Computed values

Q: What does PBEsol ΔSCF on r2SCAN+rVV10 geometries give for a Zn atom (bonded to 3 O of the surface) of the adsorbed product of the step O-H* + O-ZnEt* → (O)2Zn* + C2H6 (earlier: ZnEt2 binds at O-H and loses Et as C2H6) on non-crystalline InGaZnO4 carrying 6.9 OH per nm² of surface (adsorbed at an areal density of 0.86/nm²) (remark: not checked against measurements; one small patch, and a learned potential made the glass; the surface is metastable, as it has a lower form; the product may have lower forms)?
A: The ΔBE of Zn 2p3/2 vs. 2-fold C-coordinated Zn in gas-phase Zn(C2H5)2 is -1.27 eV.

Q: What does HSE06 give for a N–Al defect pair (N_{O}–Al_{La}) in hexagonal lanthana (charge +2, spin 1/2, on the O site with 4 La at a mean 2.39 Å, about C1 symmetry, nucleus: N with 1 O at 1.37 Å, 1 Al at 1.94 Å and 2 La at 2.65 to 2.88 Å, part of the defect and with the most spin)?
A: The isotropic part of the nitrogen-14 hyperfine tensor is 26.9 MHz, the ¹⁴N anisotropic hyperfine constant b (A∥ = a + 2b) is 34.2 MHz, the CQ(¹⁴N) is -6.17 MHz, the asymmetry parameter η is 0.55, the Voronoi atomic spin population ρ is 0.679 electrons and the atomic s spin population ρs (PAW sphere) is 0.018 electrons.

Q: What does harmonic transition-state theory on r2SCAN+rVV10//rev-vdW-DF2 give for the reaction CH3C* + O* → CH2C* + OH* on the Rh(100) surface (remark: the same calculation in rev-vdW-DF2 missed its lab check on barriers)?
A: The log10 of the forward rate coefficient in s⁻¹ per surface site at 200 °C, for unit coverages of the reactants is -1.5, the log10 of the forward rate coefficient in s⁻¹ per surface site at 300 °C, for unit coverages of the reactants is 0.8, the log10 of the forward rate coefficient in s⁻¹ per surface site at 400 °C, for unit coverages of the reactants is 2.4 and the log10 of the backward rate constant in site⁻¹ s⁻¹ at 300 °C and unit coverages is 2.5.

Q: What does HISS give for Ta on Hf's site in HfZrO4 [Pc] (net spin 1 μB at charge -2 and 0 μB at charge -3) (remark: one charge is never the lowest (negative U); a lower electronic state was found; such barriers missed their lab check, and real ones can be far lower)?
A: The classical barrier for electron capture at charge state -2 (configuration-coordinate diagram) is 0.21 eV and the Eb (Marcus), electron capture, q = -2 is 0.08 eV.

Task: estimate the rev-vdW-DF2 result for Er(iPr-guan)3 in the solid state (crystalline molecular solid, P-1 symmetry, primitive-cell Z = 2).
Answer: lowest optical phonon frequency at Γ 27 cm^-1

Task: estimate the DD-PBE0 on HSE06 geometries result for a La–Hf defect pair (La_{Al}–Hf_{Al}) in corundum (aluminum oxide) (spin-1/2 center with charge 0 and roughly C3 symmetry).
Answer: total spin population on the Al atoms 0.02 electrons, total spin population on the Hf atoms 0.55 electrons, total spin population on the La atoms 0.13 electrons and total spin population on the O atoms 0.30 electrons

Task: estimate the HSE06 result for a vacancy–Cl defect pair (Vac_{O}–Cl_{O}) in cuprite copper(I) oxide (ground-state configuration in each charge state) (remark: the supercell may bias an open shell's anisotropy; not checked against measurements).
Answer: lower bound over defect orientations of the formation energy change per unit tensile biaxial strain in the (001) plane, defect charge 0 6 meV/%, biaxial strain coefficient of the defect formation energy ((001) plane, tensile positive), highest value over all orientations, charge state 0 35 meV/%, strain derivative of the defect formation energy for uniaxial stress along [110] (tensile strain positive), charge state 0, minimum over defect orientations -43 meV/% and strain derivative of the defect formation energy for uniaxial stress along [110] (tensile strain positive), charge state 0, maximum over defect orientations 53 meV/%

Q: What does r2SCAN+rVV10 give for a W atom (in F5W; bonded to 5 F, and to Al of the surface) of the adsorbed product of the step WF6 → WF5* + F* on bare Al(111) surface (adsorbed at an areal density of 0.91/nm²) (remark: the product may have lower forms)?
A: The minimum W–F bond length is 1.88 Å, the largest bond length d(W–F) is 2.06 Å, the bond length between adsorbate W and surface Al is 2.60 Å and the perpendicular height above the outermost heavy atom of the adsorbate-free substrate is 2.1 Å.